First-principles data

compound  symmetry  case  theory  result
C12H4I4Se2S4  P-1, no. 2  under 6 GPa pressure  HSE06  computed smallest direct gap 0.223 eV
iron diboride  P6/mmm, no. 191  -  LDA+SOC  density of states within about 0.2 eV of the Fermi level 0.685 states/eV per atom; mean Fermi velocity 3.206 10⁵ m/s; largest spin moment on one atom 0.531 μB